When the Hf-Cu-Sn compound Hf2Cu2Sn (P4/mbm, #127) is calculated with DFT (r2SCAN), the optical absorption per unit volume of a small spherical particle in water between 400 and 700 nm is 15 μm²/μm³ and the optical absorption per unit volume of a small spherical particle in water between 700 and 1350 nm is 4.9 μm²/μm³. We ran DFT (r2SCAN) on CaNi3Ga2 (P6/mmm) and found that its R at λ = 450 nm is 38 %, its R at λ = 550 nm is 57 %, its R at λ = 633 nm is 66 % and its R at λ = 650 nm is 68 %.